a-HfO₂ with a surface OH coverage of 6.7 per nm², reaction GaCl3 → GaCl2* + Cl* at a full inhibitor layer of aniline (bound by aniline + OH* → C6H6N* + H2O; 4.2 per nm²), 1.19 nm² surface unit cell by r2SCAN+rVV10 (remark: not checked against measurements; one patch of a glass that a learned potential made) => reaction energy from the separated reactants to the adsorbed products -0.37 eV